Simulation summary

1. Mo2V9(110) (C2/m), 11.9 Å film: HISS computed E_gap 0.00 eV
2. GaMgNO(100) (Pca21), 5.6 Å film: PBEsol VBM depth below vacuum 5.13 eV
3. Rh5CrMg2B2 (P4/mbm), C dopant on a B site (CB), 1 in 8: PBEsol (remark: not the ground state) energy of substitution 1.91 eV
4. Bi2KSbO6 (R3), neutral missing Bi atom (VBi) (site 1 of 2), 40-atom cell, from the pure elements: r2SCAN+D3(BJ) formation energy 4.95 eV